gas-phase reaction SbH2(OEt) → SbH2 + OEt; ωB97M(2)//PBE0-D3(BJ) (remark: not checked against measurements); BDE at 298 K: 276.1 kJ/mol
gas-phase reaction B(CH2Ph)Cl2 → BCl2 + CH2Ph; r2SCAN-D4//PBE0-D3(BJ) (remark: not checked against measurements); BDE at 298 K: 345.2 kJ/mol
gas-phase reaction GeMe3(GeH3) → GeMe3 + GeH3; PBE0-D3(BJ); BDE at 298 K: 289.9 kJ/mol; ΔS of reaction at T = 298 K and p = 1 bar: 164 J/(mol K)
the gas-phase reaction SiH2(NH3) → SiH2 + NH3; ωB97M(2)//PBE0-D3(BJ) (remark: not checked against measurements); BDE at 298 K: 109.9 kJ/mol
the gas-phase reaction Ti(SMe)4 → Ti(SMe)3 + SMe; ωB97M-V//PBE0-D3(BJ) (remark: not checked against measurements; unsure, as CCSD(T) disagrees); BDE at 298 K: 265.0 kJ/mol; G(products) − G(reactants) at 298 K and 1 bar: 217 kJ/mol; G(products) − G(reactants) at 500 K and 1 bar: 182 kJ/mol; G(products) − G(reactants) at 700 K and 1 bar: 146 kJ/mol
gas-phase reaction AsCl2(OtBu) → AsCl2 + OtBu; ωB97M-V//PBE0-D3(BJ) (remark: not checked against measurements); BDE at 298 K: 300.2 kJ/mol; G(products) − G(reactants) at 298 K and 1 bar: 245 kJ/mol; G(products) − G(reactants) at 500 K and 1 bar: 206 kJ/mol; G(products) − G(reactants) at 700 K and 1 bar: 167 kJ/mol
gas-phase reaction MgCl(OMe) → MgCl + OMe; ωB97M(2)//PBE0-D3(BJ) (remark: not checked against measurements); BDE at 298 K: 378.5 kJ/mol
gas-phase reaction Si(SH)4 → Si(SH)3 + SH; ωB97M-V//PBE0-D3(BJ) (remark: not checked against measurements); BDE at 298 K: 367.3 kJ/mol; G(products) − G(reactants) at 298 K and 1 bar: 318 kJ/mol; G(products) − G(reactants) at 500 K and 1 bar: 285 kJ/mol; G(products) − G(reactants) at 700 K and 1 bar: 252 kJ/mol